First-principles data

At the r2SCAN meta-GGA level, an In atom (neighbours O at 2.02, 2.06, 2.14, 2.18 and 2.31 Å; nearest metal Ga at 3.02 Å; 4.73 Å from the defect) at an O vacancy (charge +1; the missing O was bonded to 2 Ga and 1 Zn; nearest metals Ga at 1.8 Å, Zn at 2.1 Å, Ga at 2.7 Å, Zn at 3.1 Å and Zn at 3.6 Å) in low-density a-InGaZnO₄ (ρ = 5.24 g/cm³) (remark: not checked against measurements; a learned potential made the glass; this method's Ga and In couplings were 30 to 70% too small in two measured radicals; the isotropic part lacks core polarization; this form is never the stable one in HSE06) shows an isotropic ¹¹⁵In hyperfine coupling of 49.3 MHz, a principal ¹¹⁵In hyperfine value (smallest in size) of 47.1 MHz, a principal ¹¹⁵In hyperfine value (middle in size) of 48.0 MHz and a principal ¹¹⁵In hyperfine value (largest in size) of 52.7 MHz.